Calculated properties

With harmonic transition-state theory on rev-vdW-DF2, we obtain for the dissociation of adsorbed SiIN(CH3)2 into adsorbed N(CH3)2 and SiI on the Si-terminated NbSi2(10-12) surface (remark: this method missed its lab check on barriers) a log10 of the rate constant of the forward reaction in s⁻¹ at 200 °C of 9.4, a log10 of the rate constant of the forward reaction in s⁻¹ at 300 °C of 10.2 and a log10 of the rate constant of the forward reaction in s⁻¹ at 400 °C of 10.7.